{"compound": "N", "space_group": "No. 194", "system": "-1% biaxial strain in the (0001) plane", "method": "rev-vdW-DF2", "remark": "doubtful: two programs disagree under rev-vdW-DF2", "volume per atom [Å³/atom]": 21.6}
{"compound": "GaIn5P6", "space_group": "No. 12", "method": "PET-MAD-S 1.6 (machine-learned potential)", "volume per atom [Å³/atom]": 20.7}
{"compound": "B2O3-I", "system": "started as P31", "method": "MACE-MPA-0 (machine-learned potential)", "E − E(P3121) [meV atom⁻¹]": 0.00}
{"compound": "Pd5NiSi3", "space_group": "No. 119", "system": "-1.5% uniaxial strain along [100]", "method": "SevenNet-l3i5 (machine-learned potential)", "strain-induced change in total energy [meV atom⁻¹]": 1.265, "σ (uniaxial, tension positive) [GPa]": -1.726}
{"compound": "BiTe2Cl4", "space_group": "P-1", "system": "on the lattice of BiTe2Br4", "method": "HSE06+D3", "mean nearest-neighbour distance [Å]": 2.669, "avg. 1NN shell distance (Cl site) [Å]": 2.742}
{"compound": "RhFe4Cr", "space_group": "No. 216", "method": "SevenNet-0 (machine-learned potential)", "Hill-averaged shear modulus G_H [GPa]": 64.72, "Hill-averaged Young's modulus [GPa]": 170.4, "C11 [GPa]": 236.0, "C12 [GPa]": 113.9, "C44 [GPa]": 67.29, "Poisson's ratio from the Hill-averaged bulk and shear moduli": 0.316}
{"compound": "Pd4Ru3Fe8Mn", "space_group": "No. 99", "method": "PBEsol+SOC", "remark": "doubtful", "net spin moment [Bohr magnetons per atom]": 0.90}
{"compound": "ZnPbSSe", "space_group": "No. 186", "method": "HSE06", "density [g/cm3]": 5.556, "mean nearest-neighbour distance [Å]": 2.528, "a-axis lattice constant [Å]": 4.088, "cell parameter along the c axis [Å]": 15.84, "average Pb-site bond length (4 nearest neighbors) [Å]": 2.893}
{"compound": "Cu2ScGeP", "space_group": "No. 107", "method": "PET-OMat-S (machine-learned potential)", "lowest zone-center optical phonon frequency (negative if imaginary) [cm-1]": 63.63}
{"compound": "Co3RuW2", "space_group": "No. 166", "system": "on the lattice of Nb2RuCo3", "method": "PBEsol", "net spin moment [Bohr magnetons per atom]": 0.43}
{"compound": "MoZrSi", "space_group": "No. 62", "system": "+2% biaxial strain in the (100) plane, other dimensions held", "method": "r²SCAN", "mean nearest-neighbour distance [Å]": 2.634, "smallest first-neighbour distance of zirconium [Å]": 2.778, "longest center-to-vertex distance in the Zr coordination polyhedron [Å]": 3.146}
{"compound": "anatase TiO2", "space_group": "No. 141", "method": "PBEsol", "Hill-averaged shear modulus G_H [GPa]": 57.55, "Hill-averaged Young's modulus [GPa]": 156.8, "E − E(Pbcn) [meV atom⁻¹]": -12.98, "Poisson's ratio from the Hill-averaged bulk and shear moduli": 0.362, "longitudinal sound velocity v_l (polycrystalline) [km s⁻¹]": 8.273, "experiment": "TiO2 (phase not stated): shear modulus 112 GPa, Young's modulus 280 GPa (typical, dense ceramic), longitudinal speed of sound 9.26 km/s (298 K); TiO2 (rutile, P42/mnm): Poisson's ratio 0.28"}